DFT results

- CH2CCCHCHC* → CHCCCHCHC* + H* on Ni/Si-terminated NiSi(111): rev-vdW-DF2 (remark: not checked against measurements) ΔE of reaction with adsorbates at infinite separation 0.08 eV
- reaction Ru(Me-amd)2(CO)2* + O* → Ru(CH3NC(CH3)NCH2)(Me-amd)(CO)2* + OH* on Ru(10-15), Me-amd: N,N'-dimethylacetamidinate: rev-vdW-DF2 (remark: this method puts whole depositions too far uphill) ΔE of reaction with adsorbates at infinite separation 0.10 eV